First-principles data

rutile TiO2 with 4 Zn for Ti and 8 Ta for Ti in 12 formula units, lowest arrangement found, stress-free, space group P42/mnm | DD-PBE0 on r2SCAN+rVV10 geometries (remark: not checked against measurements) | calculated energy gap 4.58 eV
tetragonal P42/nmc ZrO2 with Eu substituting 6.25% of the cation sites and charge-compensating vacancies on 1.56% of the O sites, zero stress, one Zr30Eu2O63 special quasirandom structure (SQS) | DFT (r2SCAN) (remark: not checked against measurements; 4f levels left out) | calculated energy gap (counting any defect levels) 4.53 eV
Pca2_1 ZrO2 (001) slab in vacuum (6 cation layers), spontaneous polarization along c, (1×2) supercell, 1 O²⁻/53 Å² shifted from the − face to the + face | HSE06 on r2SCAN+rVV10 geometries (remark: not checked against measurements; it may have no barrier to the lower form; only metastable; the k-mesh can miss a band edge) | calculated energy gap (counting any surface states) 4.95 eV
4-layer GaSe with AbbA BccB CbbC BaaB stacking, stacking sequence read from the bottom up, capital letters denote anions | optB86b-vdW (remark: not checked against measurements) | calculated energy gap 1.12 eV